Simulation summary

Q: What does DFT-LDA give for a (001) MgO/ZnO superlattice in the rock-salt structure (alternating layers 2 and 1 cation planes thick, mechanically free) (remark: not checked against measurements)?
A: The total energy referenced to 0.667 NaCl-type MgO plus 0.333 wurtzite-type ZnO is 60.9 meV per formula unit.